Simulation summary

La$_5$Si$_3$ (lanthanum silicide) (I4/mcm, #140); r²SCAN; D(E) averaged from about 0.4 eV below to about 0.4 eV above E$_F$: 0.849 states/eV per atom